Computed values

We ran BEEF-vdW on rev-vdW-DF2 geometries on an ordered monolayer of the thiol C12H23F3S (R-SH → RS* + ½ H2, R = 12,12,12-trifluorododecyl) on bare Ir(111) substrate (3.14 molecules per nm², 1 per cell) (remark: this kind of calculation missed its lab check; such changes were mostly too negative) and found that its change in work function on coating is -0.53 eV.